{"formula": "ordered MgS0.25Te0.75", "sg": "Pmn21, orthorhombic", "case": "As replacing S (AsS), 1 in 4", "xc": "MS1", "net magnetic moment of the simulation cell (spin only) [Bohr magnetons]": 0.999, "highest spin magnetic moment among all atomic sites [Bohr magnetons]": 0.294}
{"formula": "zinc-blende lithium bromide", "case": "S replacing Br (SBr), 1 in 27", "xc": "r2SCAN+rVV10", "net magnetic moment of the simulation cell (spin only) [Bohr magnetons]": 1, "highest spin magnetic moment among all atomic sites [Bohr magnetons]": 0.604}
{"formula": "ordered CsMg0.5Cd0.5P", "sg": "P-4m2, tetragonal", "case": "neutral P vacancy defect (VP), 24-atom cell", "xc": "DFT-LDA", "remark": "doubtful", "net magnetic moment of the simulation cell (spin only) [Bohr magnetons]": 0.403, "highest spin magnetic moment among all atomic sites [Bohr magnetons]": 0.035}
{"formula": "AlSeAt", "sg": "C2/m, monoclinic", "case": "neutral At interstitial (At_i), 36-atom cell", "xc": "MS-B86bl", "net magnetic moment of the simulation cell (spin only) [Bohr magnetons]": 1.006, "highest spin magnetic moment among all atomic sites [Bohr magnetons]": 0.308}
{"formula": "LiTaCoGa", "sg": "F-43m, cubic", "case": "Mo replacing Ta (MoTa), 1 in 8", "xc": "DFT-LDA", "remark": "doubtful: the moment doesn't fit the electron count, so bands are partly filled on this k-mesh", "net magnetic moment of the simulation cell (spin only) [Bohr magnetons]": 0.512, "highest spin magnetic moment among all atomic sites [Bohr magnetons]": 0.173}
{"formula": "AgSe2O5", "sg": "P-1, triclinic", "case": "neutral Se vacancy defect (VSe) (site 2 of 2), 32-atom cell", "xc": "rVV10", "net magnetic moment of the simulation cell (spin only) [Bohr magnetons]": 0.000, "highest spin magnetic moment among all atomic sites [Bohr magnetons]": 0.238}
{"formula": "RbK2P", "sg": "Fm-3m, cubic", "case": "S replacing P (SP), 1 in 8", "xc": "DFT (PBEsol)", "remark": "doubtful: the moment doesn't fit the electron count, so bands are partly filled on this k-mesh", "net magnetic moment of the simulation cell (spin only) [Bohr magnetons]": 0.728, "highest spin magnetic moment among all atomic sites [Bohr magnetons]": 0.006}
{"formula": "ordered Ta1.5Nb0.5O5", "sg": "P1, triclinic", "case": "neutral Ta vacancy defect (VTa) (site 1 of 3), 28-atom cell", "xc": "optB86b-vdW", "net magnetic moment of the simulation cell (spin only) [Bohr magnetons]": 1, "highest spin magnetic moment among all atomic sites [Bohr magnetons]": 0.381}
{"formula": "ST12 germanium", "case": "W at a substitutional site (WGe) (site 1 of 2), 1 in 48", "xc": "TASK", "net magnetic moment of the simulation cell (spin only) [Bohr magnetons]": 2, "highest spin magnetic moment among all atomic sites [Bohr magnetons]": 1.620}
{"formula": "Rb2H2SeO2Cl4", "sg": "Cmc21, orthorhombic", "case": "F replacing O (FO) (3-fold site), 1 in 8", "xc": "r2SCAN+D3(BJ)-ATM", "net magnetic moment of the simulation cell (spin only) [Bohr magnetons]": 1, "highest spin magnetic moment among all atomic sites [Bohr magnetons]": 0.446}
{"formula": "ordered Mg0.125Zn0.875S0.5Se0.5", "sg": "P1, triclinic", "case": "neutral Zn vacancy defect (VZn) (site 4 of 7), 32-atom cell", "xc": "DFT (PBEsol)", "remark": "doubtful: the moment doesn't fit the electron count, so bands are partly filled on this k-mesh", "net magnetic moment of the simulation cell (spin only) [Bohr magnetons]": 0.551, "highest spin magnetic moment among all atomic sites [Bohr magnetons]": 0.141}
{"formula": "hexagonal tungstic oxide", "sg": "P6/mmm, hexagonal", "case": "Mn replacing W (MnW), 1 in 6", "xc": "mTASK", "net magnetic moment of the simulation cell (spin only) [Bohr magnetons]": 1, "highest spin magnetic moment among all atomic sites [Bohr magnetons]": 3.080}
{"formula": "benitoite-type BaSi4O9", "case": "Be replacing Si (BeSi) (4-fold site), 1 in 8", "xc": "DFT (r2SCAN)", "net magnetic moment of the simulation cell (spin only) [Bohr magnetons]": 2, "highest spin magnetic moment among all atomic sites [Bohr magnetons]": 0.662}
{"formula": "Y2CI2", "sg": "P-3m1, trigonal", "case": "neutral Y vacancy defect (VY), 45-atom cell", "xc": "DFT-LDA", "remark": "doubtful: the moment doesn't fit the electron count, so bands are partly filled on this k-mesh", "net magnetic moment of the simulation cell (spin only) [Bohr magnetons]": 2.008, "highest spin magnetic moment among all atomic sites [Bohr magnetons]": 0.235}
{"formula": "GaAl2N2P", "sg": "P1, triclinic", "case": "neutral Al vacancy defect (VAl) (site 2 of 4), 24-atom cell", "xc": "OFR2", "remark": "doubtful", "net magnetic moment of the simulation cell (spin only) [Bohr magnetons]": 0.500, "highest spin magnetic moment among all atomic sites [Bohr magnetons]": 0.209}
{"formula": "wurtzite zinc(II) sulfide", "case": "Sb replacing Zn (SbZn), 5.56% Sb", "xc": "DFT-LDA", "net magnetic moment of the simulation cell (spin only) [Bohr magnetons]": 0.969, "highest spin magnetic moment among all atomic sites [Bohr magnetons]": 0.591}
{"formula": "KMgTlSiTe4", "sg": "I222", "case": "Ag substituting for Mg, 1 in 4", "xc": "r2SCAN+D3(BJ)", "net magnetic moment of the simulation cell (spin only) [Bohr magnetons]": 0.977, "highest spin magnetic moment among all atomic sites [Bohr magnetons]": 0.101}
{"formula": "Cs2MoF5", "sg": "P4/mmm, tetragonal", "case": "neutral Cs interstitial (Cs_i), 32-atom cell", "xc": "hybrid DFT (HSE06)", "remark": "doubtful", "net magnetic moment of the simulation cell (spin only) [Bohr magnetons]": 0.000, "highest spin magnetic moment among all atomic sites [Bohr magnetons]": 2.681}
{"formula": "Cu2ZnGeS3Te", "sg": "Cm, monoclinic", "case": "Mn replacing Cu (MnCu), 1 in 8", "xc": "DFT (r2SCAN)", "remark": "doubtful: the moment doesn't fit the electron count, so bands are partly filled on this k-mesh", "net magnetic moment of the simulation cell (spin only) [Bohr magnetons]": 4.476, "highest spin magnetic moment among all atomic sites [Bohr magnetons]": 4.212}
{"formula": "copper(II) selenate (CuSeO4)", "sg": "C2/c, monoclinic", "case": "neutral Se vacancy defect (VSe), 36-atom cell", "xc": "DFT (r2SCAN)", "net magnetic moment of the simulation cell (spin only) [Bohr magnetons]": 4, "highest spin magnetic moment among all atomic sites [Bohr magnetons]": 0.694}
{"formula": "BeZnSe2", "sg": "P-4m2, tetragonal", "case": "neutral Zn vacancy defect (VZn), 32-atom cell", "xc": "r2SCAN+D3(BJ)", "remark": "doubtful: the moment doesn't fit the electron count, so bands are partly filled on this k-mesh", "net magnetic moment of the simulation cell (spin only) [Bohr magnetons]": 1.556, "highest spin magnetic moment among all atomic sites [Bohr magnetons]": 0.176}
{"formula": "SbSeO", "case": "S replacing Sb (SSb) in a sheet, 1 in 10", "xc": "mBEEF", "net magnetic moment of the simulation cell (spin only) [Bohr magnetons]": 1, "highest spin magnetic moment among all atomic sites [Bohr magnetons]": 0.307}
{"formula": "Ga3Al2N2P3", "sg": "Cm, monoclinic", "case": "neutral Ga vacancy defect (VGa) (site 1 of 3), 30-atom cell", "xc": "DFT-LDA", "net magnetic moment of the simulation cell (spin only) [Bohr magnetons]": 0.996, "highest spin magnetic moment among all atomic sites [Bohr magnetons]": 0.430}
{"formula": "In2Ga2AsSb3", "sg": "P3m1", "case": "Se substituting for As, 1 in 4", "xc": "HSEsol", "remark": "doubtful", "net magnetic moment of the simulation cell (spin only) [Bohr magnetons]": 0.000, "highest spin magnetic moment among all atomic sites [Bohr magnetons]": 0.036}
{"formula": "zinc-blende mercuric selenide", "sg": "F-43m, cubic", "case": "W replacing Hg (WHg), 1 in 16", "xc": "r2SCAN+rVV10", "remark": "doubtful: the moment doesn't fit the electron count, so bands are partly filled on this k-mesh", "net magnetic moment of the simulation cell (spin only) [Bohr magnetons]": 1.407, "highest spin magnetic moment among all atomic sites [Bohr magnetons]": 0.885}
{"formula": "Y3BiO6", "sg": "R-3", "case": "Ge substituting for Bi (site 2 of 2), 1 in 4", "xc": "DFT (PBEsol)", "net magnetic moment of the simulation cell (spin only) [Bohr magnetons]": 1, "highest spin magnetic moment among all atomic sites [Bohr magnetons]": 0.247}
{"formula": "open-framework silicon (Si24)", "case": "Zn at a substitutional site (ZnSi) (site 1 of 3), 1 in 60", "xc": "r2SCAN+rVV10", "remark": "doubtful: the moment doesn't fit the electron count, so bands are partly filled on this k-mesh", "net magnetic moment of the simulation cell (spin only) [Bohr magnetons]": 1, "highest spin magnetic moment among all atomic sites [Bohr magnetons]": 0.232}
{"formula": "ordered LiCl0.75Br0.25", "sg": "Pm-3m, cubic", "case": "Pb replacing Li (PbLi) (next to 6 Cl), 1 in 32", "xc": "mTASK", "net magnetic moment of the simulation cell (spin only) [Bohr magnetons]": 0.982, "highest spin magnetic moment among all atomic sites [Bohr magnetons]": 0.373}
{"formula": "zinc-blende CdTe", "sg": "F-43m", "case": "Ta substituting for Cd, 1 in 16", "xc": "DFT (r2SCAN)", "remark": "doubtful: the moment doesn't fit the electron count, so bands are partly filled on this k-mesh", "net magnetic moment of the simulation cell (spin only) [Bohr magnetons]": 2.75, "highest spin magnetic moment among all atomic sites [Bohr magnetons]": 1.552}
{"formula": "CaCu3Ir4O12", "sg": "Im-3", "case": "Fe substituting for Cu, 1 in 6", "xc": "hybrid DFT (HSE06)", "net magnetic moment of the simulation cell (spin only) [Bohr magnetons]": 1, "highest spin magnetic moment among all atomic sites [Bohr magnetons]": 2.970}
{"formula": "Mo3VSe8", "sg": "P-6m2", "case": "neutral Mo vacancy (site 1 of 2), 36-atom cell", "xc": "HISS", "remark": "doubtful", "net magnetic moment of the simulation cell (spin only) [Bohr magnetons]": 7}
{"formula": "AuAsO4", "sg": "I-4, tetragonal", "case": "neutral As vacancy defect (VAs), 48-atom cell", "xc": "r2SCAN+rVV10", "net magnetic moment of the simulation cell (spin only) [Bohr magnetons]": 5, "highest spin magnetic moment among all atomic sites [Bohr magnetons]": 0.964}